First-principles data

compound & space group & method & remark & ω_max(Γ) [1/cm] \\
\hline
YPtAg & Cmcm & MACE-MPA-0 (machine-learned potential) & without LO-TO splitting & 148 \\
CoGaGe (cobalt gallium germanide) & F-43m, #216 & PBEsol & without LO-TO splitting & 227 \\